r2SCAN+rVV10 predicts that an S atom (bonded to 2 H, and to 2 W of the surface) of intact adsorbed H2S on bare W(110) (coverage 0.88 per nm²) (remark: at best metastable, as a reacted form is lower) has a S-H bond distance of 1.36 Å, a S(adsorbate)-W(surface) bond distance of 2.44 Å and a height relative to the topmost heavy atom of the surface before adsorption of 2.1 Å. r2SCAN+rVV10 gives an S atom (bonded to H and C, and to Hf of the surface; donating an H bond to O) of intact adsorbed EtSH on fluorinated (001)-oriented m-HfO₂ slab with 7.6 bridge-bonded F atoms per nm² (surface concentration Γ = 0.95 nm⁻²) (remark: one of several forms of this termination; the surface is metastable, as it has a lower form) a S-H bond distance of 1.36 Å, a S-C bond distance of 1.83 Å, a S(adsorbate)-Hf(surface) bond distance of 2.75 Å, a H···O distance of the donated hydrogen bond of 2.01 Å and a height relative to the topmost heavy atom of the surface before adsorption of 1.5 Å.